{"compound": "Cd2OS", "space_group": "No. 36", "method": "DFT-r2SCAN", "root-mean-square displacement of Cd along one axis at 298 K [Å]": 0.124, "root-mean-square displacement of O along one axis at 298 K [Å]": 0.117, "root-mean-square displacement of S along one axis at 298 K [Å]": 0.121}